{"formula": "CaLaPt₁₀Sb₂", "sg": "R3̄", "xc": "r²SCAN", "ΔEf [eV/atom]": -0.69}
{"formula": "C7H8ClCuN3O2", "sg": "P-1", "xc": "r2SCAN+rVV10", "ΔEf [eV/atom]": -0.29}